First-principles data

When an interface-adjacent O vacancy for o-Hf0.5Zr0.5O2(100) on a-SiO2 (2.1 Å into the amorphous SiO2 from interface 2, at a site bonded to 2 Si, Fermi level at the VBM of orthorhombic Hf0.5Zr0.5O2, against O2 molecules) is calculated with HISS (remark: one site in one model; not converged with the cell's size; not checked against measurements), the formation energy of the +2 charge state is 1.56 eV.
When the reaction Cu(hfac)2* + H* → Cu(hfac)* + Hhfac* on Al-terminated θ-CuAl2(001) (Hhfac: hexafluoroacetylacetone (enol), hfac: hexafluoroacetylacetonate) is calculated with r2SCAN+rVV10//rev-vdW-DF2 (remark: this method puts whole depositions too far uphill), the reaction energy at infinite separation of the adsorbed species is -0.55 eV.
We ran r2SCAN+rVV10 on m-phase ZrO2 (P21/c) with a germanium content of 25% of all cations (fully relaxed, single Zr24Ge8O64 SQS) (remark: the monoclinic phase is strongly distorted) and found that its ρ is 5.848 g cm⁻³ and its effective polar phonon frequency ω_eff is 311 cm^-1.
When AlN(10-10), with one OH on each top Al and one H on each top N, after adsorbing 8.6 HCl per nm² (periodic surface cell, 0.93 nm² in area) is calculated with r2SCAN+rVV10 (remark: a rebuilt layer, which a real surface needn't reach; the starting surface has a lower form), the mean Bader charge before the modification, lifted surface O bonded to 2 H of the added atoms is -1.45 e and the average Bader atomic charge after the modification, for lifted surface O bonded to 2 of the added H is -1.24 e.
We ran PBEsol on r2SCAN+rVV10 geometries on Gd(Zr) substitutional point defect at the 180° domain wall with (010) wall plane in FE orthorhombic Pca2_1 ZrO2 (opposite tetragonal-mode signs in the two domains, no polar-layer offset (locally Pbca), q = -1, defect at nonpolar parent coordinates (0, 0, 0), 54 Å² of DW per defect, DW motion with O crossing the cation plane) (remark: not checked against measurements; uncorrected for its images' field, which can attract the wall) and found that its energy barrier for the DW to step through the point defect, easy direction of motion is 0.700 eV, its activation energy of the single wall step that crosses the defect, taken in the harder direction is 0.743 eV, its overall energy barrier for the domain wall to pass the defect, easier direction is 0.700 eV and its overall energy barrier for the domain wall to pass the defect, harder direction is 0.747 eV.
When anatase TiO2 co-doped with 2 V on Ti and 2 N on O sites per 8 formula units (minimum-energy configuration among those examined, symmetry P21, at zero applied stress) is calculated with PBEsol (remark: not checked against measurements), the wavenumber of the lowest-lying optic mode at the Brillouin-zone centre (24-atom cell, no LO–TO splitting) is 77 cm^-1 and the highest optical phonon frequency at q = 0 (24-atom cell, no non-analytical correction) is 1007 cm^-1.
When an O atom (bonded to 3 In and 1 Ga at 1.85 to 2.25 Å) in amorphous In-Ga-Zn oxide (In:Ga:Zn = 3:2:1) (defect-free, quenched sample 1) is calculated with LAK on r2SCAN geometries (remark: such values missed their lab check; a learned potential made the glass), the ¹⁷O quadrupole coupling constant (C_Q) is -2.56 MHz.
We ran r2SCAN with semicore states on an O atom (bonded to 2 In and 2 Zn at 2.05 to 2.23 Å) in amorphous indium gallium zinc oxide with an atomic ratio of In:Ga:Zn = 2:1:1 (pristine structure from quench run 1) (remark: such values missed their lab check; a learned potential made the glass) and found that its ¹⁷O quadrupole coupling constant (C_Q) is -2.32 MHz.
When silicon replacing selenium (Si_{Se}) in 2H-tungsten diselenide (space group P6_3/mmc) is calculated with G₀W₀@r2SCAN + r2SCAN+rVV10 relaxation energies (remark: a charge may not be stable; not converged with the cell's size; not checked against measurements), the ε(-2/-1) − Ev is 1.37 eV.
When the Σ3 (111)[1-10] symmetric tilt grain boundary in CsCl-type IrAl is calculated with PBEsol (remark: not checked against measurements), the GBE (grain boundary energy) is 1.472 J m-2.
We ran HSE06-D3(BJ)//r2SCAN+rVV10 with a ωB97M-V cluster correction on the etch step (*CH2)(*O)2SiF + HF(g) + H2O(g) → (*CH2)(*O)SiF2 + *OH + H2O(g) (HF breaking the Si-O back bond, with H2O as the proton's relay; CH2 in place of one of the site's O neighbours) on (101) surface of α-cristobalite SiO2 with a single-silanol density of 4.9 nm⁻² (simulation box with 1.63 nm² in-plane area) (remark: not checked against measurements; a better way to the gas may need less) and found that its desorption energy of the gas-phase product is 0.49 eV.
We ran PBE0-D3(BJ)//ωB97X-D3(BJ) on the gas-phase dissociative ionization e⁻ + AlH(OtBu) → Al(OtBu)⁺ + H + 2 e⁻ (remark: not checked against measurements) and found that its thermodynamic energy threshold E_thr at 0 K is 9.88 eV.
When one impact of a neutral 25 eV Ne atom on uncovered Cu(111) substrate (normal incidence, aimed 0.1 Å from the topmost Cu atom, impact parameters 0.10 Å to top-layer Cu and 1.36 Å to Cu lying 2.1 Å below the top, slab temperature 0 K, at maximum force on the projectile) is calculated with RPBE on r2SCAN geometries (remark: not checked against measurements; the pseudopotentials make the closest collision's repulsion too low; one trajectory, not a mean), the potential energy relative to the slab at rest and the projectile at infinity is 20.14 eV.
When the aqueous equilibrium [Ti(OH)4(H2O)2] + C5H9NO2 ⇌ [Ti(C5H8NO2)(OH)3(H2O)] + 2 H2O (ligand, in any protonation state: L-prolinate) is calculated with DLPNO-CCSD(T)/CBS//B3LYP-D4 plus ωB97M-V/SMD solvation with no outer waters (remark: not checked against measurements, and ωB97M-V/SMD's mean absolute error on binding constants is 8.1 log units), the logarithm of the equilibrium constant (log_10 K) at 25 °C is 8.1.
We ran r2SCAN on r2SCAN+rVV10 geometries on a Cl atom (bonded to Ta; Cl-Ta 2.26 Å; one of 2 alike) of intact adsorbed TaCl5 on bare, unpassivated amorphous InGaZnO4 (adsorbed at a surface density of 0.86 × 10¹⁴ per cm²) (remark: one small patch, and a learned potential made the glass; partly dissociated, with a bond stretched by over 18%; a bond of the surface opens) and found that its ground-state q_Bader(Cl) is -0.47 e, its Bader charge on Cl in the core-hole state, including the charge of the hole is 0.14 e, its adsorbate Bader electron gain in the core-hole state (overstates charge transfer) is 0.20 and its peak-to-peak variation of the initial-state chlorine 2p3/2 shift among like atoms is 0.11 eV.
We ran HISS on interstitial boron (B_{i}) in baddeleyite-type hafnia (spin magnetic moments of 0 and 1 μB in charge states +3 and +2, respectively, metastable in charge state +2) (remark: one charge is never the lowest (negative U); such values missed their lab check) and found that its reorganization energy in charge state +3, from the optimized geometry of charge state +2 is 1.25 eV, its mean number of phonons emitted (Huang–Rhys factor) on relaxing in charge state +3 from the charge +2 geometry is 36, its effective phonon energy at charge +3, +3/+2 configuration coordinate is 29 meV and its effective phonon energy at charge +2, +3/+2 configuration coordinate is 27 meV.
We ran B2GP-PLYP-D3(BJ)//ωB97X-D3(BJ) on the gas-phase dissociative ionization e⁻ + GeCl2(OEt) → GeCl(OEt)⁺ + Cl + 2 e⁻ (remark: not checked against measurements) and found that its thermodynamic energy threshold E_thr at 0 K is 11.29 eV.
We ran r2SCAN-D4//ωB97X-D3(BJ) on the gas-phase dissociative ionization e⁻ + GeCl3(Me-amd) → GeCl3 + Me-amd⁺ (rearranged) + 2 e⁻ (Me-amd: N,N'-dimethylacetamidinato) (remark: not checked against measurements) and found that its thermodynamic energy threshold E_thr at 0 K is 11.31 eV.
We ran ωB97M(2)//PBE0-D3(BJ) on the gas-phase reaction Ge(OtBu)4 + H2S → Ge(OtBu)3(SH) + tBuOH (remark: not checked against measurements; the barrier from the reactants' complex may be much higher) and found that its apparent enthalpy barrier of the single step at 298 K, relative to infinitely separated reactants is 109.7 kJ mol⁻¹.
We ran PBEsol ΔSCF on r2SCAN geometries on an O atom (bonded to 3 Al at 1.75 to 1.97 Å; 5.5 Å into the amorphous Al2O3 from the electrode's outer plane) in a stack of amorphous Al2O3 layer between (001)-oriented TiN electrodes with an additional 5.2 oxygen atoms per square nanometre (remark: atoms' shifts narrowly missed their lab check; one small model of the interface; the stack has a lower, rebuilt form; the shift's zero is unsure by a few tenths of an eV) and found that its O 1s core-level shift with respect to the mean binding energy in a-Al2O3 3–5.5 Å from the metal is 0.75 eV, its initial-state contribution to the O 1s core-level shift relative to the mean line in the amorphous Al2O3 at 3 to 5.5 Å from the metal is 0.57 eV and its final-state contribution to the O 1s core-level shift relative to the mean line in amorphous Al2O3 3 to 5.5 Å from the metal is 0.18 eV.
When the gas-phase reaction SnMe3(CF3) → SnMe3 + CF3 is calculated with r2SCAN-D4//PBE0-D3(BJ), the enthalpy of bond dissociation at 298 K is 268.8 kJ mol⁻¹.
When H in fcc Al at the Σ = 11 symmetric tilt boundary, GB plane (113), rotation axis [1-10] (solute coverage of one atom per 0.93 nm²) is calculated with PBEsol (remark: only its sign in r2SCAN was checked against measurements), the Rice-Wang ΔW_sep per solute, most favorable free-surface site on either side of the fracture (< 0 embrittling) is -0.50 eV.
We ran transition-state theory on optB88-vdW//r2SCAN+rVV10 on the reaction MoCl5 → MoCl4* + Cl* at a full inhibitor layer of trichloro(propyl)silane (bound by Si(nPr)Cl3 + H* → SiC3H7Cl2* + HCl; 2.7 per nm²), less one molecule per cell, on OH-terminated amorphous Al2O3 (7.2 OH nm⁻²) (surface cell area 1.11 nm², p = 10 Pa) (remark: not checked against measurements; one patch of a glass that a learned potential made; the product can fall back, so it assumes a further step that takes 1 s; the slab has a lower form; with estimated vibrations) and found that its log10(r_net / s⁻¹) per site at 250 °C, competing reactions neglected is -8.3, its log10(r_net / s⁻¹) per site at 400 °C, competing reactions neglected is -9.4 and its log10(r_net / s⁻¹) per site at 550 °C, competing reactions neglected is -10.2.
We ran ωB97M-V//ωB97X-D3(BJ) on the gas-phase dissociation ZnEt(CF3)⁺ → ZnEt⁺ + CF3 (remark: not checked against measurements) and found that its ΔE of dissociation at 0 K is 0.99 eV.
When *CH3NH2 → *CH3NH + *H over Rh(111) is calculated with harmonic transition-state theory on optB88-vdW//rev-vdW-DF2 (remark: the same calculation in rev-vdW-DF2 missed its lab check on barriers), the log10 kf(200 °C) in s⁻¹ is 1.3, the log10 kf(300 °C) in s⁻¹ is 3.4, the log10 kf(400 °C) in s⁻¹ is 4.9, the common logarithm of the rate constant of the back reaction in s⁻¹ per site, at 300 °C and unit coverages is 4.1 and the log10 of the reaction probability per gas-surface collision at 300 °C is -1.9.
We ran LAK on La1 Rh3 Si2 (space group P6/mmm) (crystal structure from r2SCAN) and found that its a-axis ρ₀λ figure of merit in the constant-mean-free-path approximation is 41.7 ×10⁻¹⁶ Ω m², its resistivity–mean free path product for transport along c, constant-λ approximation is 8.45 ×10⁻¹⁶ Ω m² and its ρ×λ figure of merit (constant mean free path, from the isotropic average of the conductivity tensor) is 18.0 ×10⁻¹⁶ Ω m².
When the etch step (*Si)2SiF2 + HF(g) → (*Si)SiF3 + *SiH (HF breaking the Si-Si back bond; once the site has reacted with 1 HF) on H-terminated Si0.5Ge0.5(100)-(2×1) with one H per dimer atom (target Si starting with two Si–F bonds (1.60, 1.61 Å) and two Si–Si bonds (2.34, 2.35 Å), 2.35 Å bond severed, in-plane cell area 1.22 nm²) is calculated with HSE06-D3(BJ)//r2SCAN+rVV10 (remark: r2SCAN+rVV10 missed its lab check on barriers; a lower path may exist; one random arrangement of the alloy), the E(TS) − E(adsorbed reactants) is 1.73 eV, the barrier height relative to the separated reactants is 1.47 eV and the reverse activation energy is 2.54 eV.
When the surface reaction SiI2N(CH3)2_ads → N(CH3)2_ads + SiI2_ads on Mo3Si(110), Si termination is calculated with RPBE//rev-vdW-DF2, the activation energy from the adsorbed reactant is 0.86 eV.
When a Zn atom (bonded to 5 O; to 4 O without the defect; 2.60 Å from the defect) at interstitial H (charge -1; as a hydroxyl; nearest metals Zn at 2.4 Å, Zn at 2.4 Å, Zn at 2.6 Å, Ga at 2.7 Å and Ga at 2.8 Å) in amorphous In-Ga-Zn oxide (In:Ga:Zn = 1:3:6) is calculated with LAK on r2SCAN geometries (remark: such values missed their lab check; a learned potential made the glass; metals trap two of the electrons, and in HSE06 such forms are almost never as stable as charge +1; includes a lasting rearrangement of the glass), the C_Q(⁶⁷Zn) is -12.0 MHz.
When the post-reaction complex of the ligand exchange MoO2Br2 + Al(CH3)3 → MoO2(CH3)Br + Al(CH3)2Br in the gas phase (multiplicity = 1) is calculated with ωB97M-V//ωB97X-D3(BJ) (remark: not checked against measurements), the enthalpy at 298 K with respect to the infinitely separated reactants is -142.5 kJ mol⁻¹.
When the silicon-containing Σ = 3 (111)[1-10] symmetrical tilt (coherent twin) boundary in face-centred cubic Ir (occupying Ir lattice sites, 3.12 solutes per nm²) is calculated with PBEsol + SOC + Landauer transport (remark: the same calculation in r2SCAN missed its lab check on pure metals' clean boundaries; may not be converged), the ΔγGB (specific resistance change from the clean GB) is 0.276 fΩ m², the areal resistance is 0.414 fΩ m², the mean electron reflection probability is 42.9 % and the Landauer conductance per unit area is 1.036 ×10¹⁵ S/m².
When the gas-phase dissociation PH2(OiPr)⁺ → PH(OiPr) + H⁺ is calculated with ωB97M-V//ωB97X-D3(BJ) (remark: not checked against measurements), the ΔE of dissociation at 0 K is 8.13 eV.